Computed values

We ran r²SCAN+rVV10 shifted to the HSE06 gap on C3H10Mn2N2Se2 [Cmc21] and found that its direct optical absorption onset E_onset at 1 μm⁻¹ is 4.11 eV, its computed onset energy in excess of the band gap Eg is 0.12 eV, its direct optical absorption onset E_onset at 10 μm⁻¹ is 4.41 eV, its α_dir(589 nm) is 0.00 per μm and its ideal solar cell efficiency for a 0.5 μm thick absorber with direct absorption only is 0.0 %.